At the r²SCANh level, Ba<sub>2</sub>Sm<sub>2</sub>ZnNiMnFeO<sub>10</sub> (space group P-4m2) shows a volume per atom of 13.0 Å³/atom.